Calculated properties

The initial uptake of MoCl5 after the inhibitor aniline (100 Pa; a full layer wherever it stays) on clean Mo(110) compared with amorphous SiO2 with an OH density of 4.1 nm⁻² (precursor supplied at 10 Pa) was studied in transition-state theory on rev-vdW-DF2//r²SCAN+rVV10 (no better than guessing on published processes) (remark: this method missed its lab check on sticking probabilities; first steps on ideal surfaces, not a film's selectivity; one patch of a glass that a learned potential made; the limits are for a further step that takes 1 s or no time; the slab has a lower form; this approach missed its lab check on selectivity; uptake on SiO2 may be too low), where its lower limit of log10 of the uptake-rate ratio Mo(110)/SiO2 at 250 °C equals -0.9 and its upper bound on log10 of the uptake-rate ratio, Mo(110) to SiO2, at 250 °C equals 2.0.